DFT results

Calculations on SnO2:Se (P42/mnm, 3.12% of the O sublattice, [Se] = 1.7×10²¹ cm⁻³) (neutral dopants in periodic images, cell of undoped host at r2SCAN, Cs, no SOC) with LAK on r2SCAN geometries (remark: the same calculation in HSE06 missed its lab check; another form is close in energy, and other methods may prefer it; other states lie between the host-like edges) yield a calculated doping-induced band gap change between the host-like band edges of 0.325 eV.
With HSE06 on r2SCAN geometries, we obtain for c-ZnS:I (F-43m) with I_S on 6.25% of S sites, 1.6×10²¹ cm⁻³ (periodic charge-neutral doping, pristine r2SCAN lattice constants, SOC not included) (remark: this method missed its lab check) a calculated doping-induced band gap change between the host-like band edges of -0.257 eV.
With HSE06 on r2SCAN geometries, we obtain for cubic SrTiO3 (Pm-3m) with H on 2.08% of the O sites (1.0×10²¹ cm⁻³) (periodic array of neutral dopants, at the undoped r2SCAN lattice, no spin-orbit coupling) (remark: this method missed its lab check) a calculated doping-induced band gap change between the host-like band edges of 0.124 eV.
With DFT (r2SCAN), we obtain for ZnSe:Cl (F-43m, N_Cl = 3.4×10²⁰ cm⁻³, 1.56% of Se sites) (periodic charge-neutral doping, pristine r2SCAN lattice constants, SOC not included) (remark: the same calculation in HSE06 missed its lab check) a calculated doping-induced band gap change between the host-like band edges of -0.029 eV.